First-principles data

Compound  Symmetry  System  Method  Remark  on-site spring constant k$_{min}$ of phosphorus in the most compliant direction [eV/Å²]  on-site IFC of P (intermediate axis) [eV/Å²]  on-site spring constant k$_{max}$ of phosphorus in the direction of greatest stiffness [eV/Å²]
wurtzite GaN  P63mc  interstitial P, neutral, 1 unpaired electron  PBEsol  from a small supercell, whose images affect the defect strongly  2.7  28.7  41.9